DFT results

## O3 adsorbed on Ru(0001) precovered with 5.9 Cl per nm², 1.02 nm² cell
rev-vdW-DF2 results
remark: an adsorbed state may be short-lived; it may split as it lands
d(O_ads–Ru_surf), shortest: 1.96 Å
largest O-O bond length inside the adsorbate: 1.41 Å